| crystal | symmetry | case | theory | remark | total spin moment m_s of the cell [μ_B] | maximum local spin moment [μ_B] |
|---|---|---|---|---|---|---|
| Ta2LiKO6 | R3, #146 | Vac_O× center (4-fold site), 30-atom supercell | r2SCAN+D3(BJ)-ATM | doubtful: the moment doesn't fit the electron count, so bands are partly filled on this k-mesh | 1.049 | 0.058 |
| orthorhombic iron diselenide | - | Co_Fe center, 1 out of 8 | DFT-PBE | doubtful | 1 | 0.506 |